Calculated properties

- monoclinic hafnium dioxide [P2_1/c], Os incorporated on the Hf sublattice, net spin 0 μB at charge -2 and 1 μB at charge -3: HISS (remark: a lower electronic state was found; one charge is never the lowest (negative U); the host also self-traps holes; such values missed their lab check) vertical emission energy if radiative (hole capture at charge -3) 3.55 eV
- beta-trisilicon tetranitride, O in an interstitial position, net spin 1 μB at charge -1 and 0 μB at charge -2: HISS (remark: one charge is never the lowest (negative U); such values missed their lab check) vertical emission energy if radiative (electron capture at charge -1) 1.47 eV, vertical photoionization energy (electron release from charge -2) 5.10 eV, vertical emission energy if radiative (hole capture at charge -2) 1.53 eV, vertical photoionization energy (hole release from charge -1) 5.15 eV
- monoclinic zirconium oxide [P2_1/c], vacancy on the O sublattice, on the O site with 3 Zr neighbours at a mean 2.09 Å, net spin 1 μB at charge +1 and 0 μB at charge 0, in a metastable form at charge 0: HISS (remark: such values missed their lab check) vertical emission energy if radiative (electron capture at charge +1) 0.42 eV, vertical photoionization energy (electron release from charge 0) 2.36 eV
- cubic diamond (carbon), substitutional Sb impurity, net spin 0 μB at charge +1 and 1 μB at charge 0: DD-r2SCAN (remark: such values missed their lab check) vertical emission energy if radiative (electron capture at charge +1) 0.19 eV, vertical photoionization energy (electron release from charge 0) 0.54 eV, vertical emission energy if radiative (hole capture at charge 0) 5.04 eV, vertical photoionization energy (hole release from charge +1) 5.39 eV
- hexagonal La2O3 [P-3m1], Mn on La's site, net spin 2 μB at charge +2 and 3 μB at charge +1: hybrid DFT (HSE06) (remark: one charge is never the lowest (negative U); the host also self-traps holes; such energies were too low in their lab check) vertical emission energy if radiative (hole capture at charge +1) 0.11 eV, vertical photoionization energy (hole release from charge +2) 3.12 eV
- alpha-quartz silicon dioxide, S incorporated on the O sublattice, net spin 0 μB at charge +2 and 1 μB at charge +1: DD-r2SCAN (remark: it has rearranged away from the named sites; the same atoms are lower as another defect; a lower electronic state was found; such values missed their lab check) vertical emission energy if radiative (electron capture at charge +2) 5.04 eV, vertical photoionization energy (hole release from charge +2) 5.54 eV
- zincblende Si0.5Ge0.5 [F-43m], Y incorporated on the Si sublattice, an ordered alloy, net spin 0 μB at charge +1 and 1 μB at charge 0: DFT (r2SCAN) (remark: such energies were too low in their lab check) vertical emission energy if radiative (electron capture at charge +1) 0.61 eV, vertical photoionization energy (hole release from charge +1) 0.16 eV
- ordered Hf0.5Zr0.5O2 [Pc], vacancy on the Zr sublattice, net spin 1 μB at charge -1 and 0 μB at charge -2: DD-r2SCAN (remark: such values missed their lab check) vertical emission energy if radiative (electron capture at charge -1) 2.50 eV, vertical photoionization energy (electron release from charge -2) 5.67 eV
- indium gallium zinc oxide [P2/m], Ag incorporated on the Ga sublattice, with its cations ordered, net spin 0 μB at charge 0 and 1 μB at charge -1: hybrid DFT (HSE06) (remark: such energies were too low in their lab check) vertical emission energy if radiative (electron capture at charge 0) 0.50 eV, vertical photoionization energy (electron release from charge -1) 2.37 eV, vertical emission energy if radiative (hole capture at charge -1) 0.65 eV, vertical photoionization energy (hole release from charge 0) 2.52 eV
- beta-Ga2O3 [C2/m], vacancy of O, on the O site with 4 Ga neighbours at a mean 2.01 Å, net spin 0 μB at charge +2 and 1 μB at charge +1, in a metastable form at charge +1: hybrid DFT (HSE06) (remark: one charge is never the lowest (negative U); the host also self-traps holes; such energies were too low in their lab check) vertical emission energy if radiative (hole capture at charge +1) 2.85 eV
- α-aluminium oxide, Ru incorporated on the Al sublattice, net spin 3 μB at charge +2 and 2 μB at charge +1: DD-r2SCAN (remark: such values missed their lab check) vertical emission energy if radiative (electron capture at charge +2) 6.80 eV, vertical photoionization energy (electron release from charge +1) 8.96 eV, vertical emission energy if radiative (hole capture at charge +1) 1.19 eV, vertical photoionization energy (hole release from charge +2) 3.35 eV
- 4H-carborundum, Ag incorporated on the Si sublattice, on the hexagonal site of Si, net spin 2 μB at charge -1 and 1 μB at charge -2: hybrid DFT (HSE06) (remark: the spin is unsure; such energies were too low in their lab check) vertical emission energy if radiative (electron capture at charge -1) 0.86 eV, vertical photoionization energy (electron release from charge -2) 1.39 eV, vertical emission energy if radiative (hole capture at charge -2) 1.75 eV, vertical photoionization energy (hole release from charge -1) 2.28 eV
- diamond cubic Si [Fd-3m], Pt on Si's site next to interstitial H, net spin 0 μB at charge +1 and 1 μB at charge 0: hybrid DFT (HSE06) (remark: such energies were too low in their lab check) vertical emission energy if radiative (electron capture at charge +1) 0.63 eV, vertical photoionization energy (electron release from charge 0) 0.96 eV, vertical emission energy if radiative (hole capture at charge 0) 0.19 eV, vertical photoionization energy (hole release from charge +1) 0.51 eV
- wurtzite gallium(III) nitride, Rh incorporated on the Ga sublattice, net spin 2 μB at charge 0 and 3 μB at charge -1: DFT (r2SCAN) (remark: such energies were too low in their lab check) vertical emission energy if radiative (electron capture at charge 0) 0.14 eV, vertical photoionization energy (electron release from charge -1) 1.27 eV, vertical emission energy if radiative (hole capture at charge -1) 1.09 eV, vertical photoionization energy (hole release from charge 0) 2.22 eV
- germanium-I, substitutional Rh impurity, net spin 0 μB at charge +1 and 1 μB at charge 0: DFT (r2SCAN) (remark: such energies were too low in their lab check) vertical emission energy if radiative (electron capture at charge +1) 0.31 eV, vertical photoionization energy (electron release from charge 0) 0.35 eV, vertical emission energy if radiative (hole capture at charge 0) 0.10 eV, vertical photoionization energy (hole release from charge +1) 0.14 eV
- wurtzite AlN [P63mc], Ge on N's site, net spin 2 μB at charge +1 and 1 μB at charge 0: DFT (r2SCAN) (remark: such energies were too low in their lab check) vertical emission energy if radiative (electron capture at charge +1) 2.34 eV, vertical photoionization energy (electron release from charge 0) 3.83 eV, vertical emission energy if radiative (hole capture at charge 0) 1.08 eV, vertical photoionization energy (hole release from charge +1) 2.57 eV